Crystal & Symmetry & Theory & CBM effective mass [m₀] \\
\hline
orthorhombic CClGd$_{2}$N$_{3}$ & #65 & DFT (r2SCAN) & 1.00 \\